First-principles data

Q: What does rev-vdW-DF2 give for Co(iPr-dad)2 adsorbed on Co/Si-terminated CoSi(100) precovered with 5.1 Cl per nm² (1.56 nm² cell, iPr-dad: 1,4-diisopropyl-1,4-diazabutadiene) (remark: this method missed its lab check on clean surfaces; it binds differently on the clean surface)?
A: The change in adsorption energy relative to the clean surface (positive = weaker binding) is 0.26 eV.

Task: estimate the r2SCAN+rVV10//rev-vdW-DF2 result for the elementary step CH2CCH2O* + * → CHCCH2O* + H* on Co(0001) (remark: not checked against measurements).
Answer: reaction energy for separately adsorbed reactants and products -0.78 eV

Q: What does DD-PBE0 on HSE06 geometries give for S on O's site next to a vacancy of O in monoclinic HfO2 [P21/c] (charge -1, spin 1/2, on the O site with 3 Hf at a mean 2.08 Å and the O site with 3 Hf at a mean 2.08 Å, about C1 symmetry, nucleus: Hf with 7 O at 2.07 to 2.26 Å, 3.09 Å from the atom with the most spin) (remark: this charge is never the stable one)?
A: The spin density integrated over the atom's Voronoi cell is 0.174 electrons.

Q: What does rev-vdW-DF2 give for an isolated H adatom on clean, distorted cubic TaN(100) (remark: a soft, vacancy-free slab, unlike the real crystal)?
A: The nearest-neighbour distance to Ta at the preferred adsorption site is 1.79 Å, the perpendicular height over the clean surface's highest atom, in the most favorable site is 1.45 Å, the atoms-in-molecules (AIM) charge at the lowest-energy site is -0.45 e and the abs(μ_spin) on the adatom (Hirshfeld, lowest site) is 0.00 μB.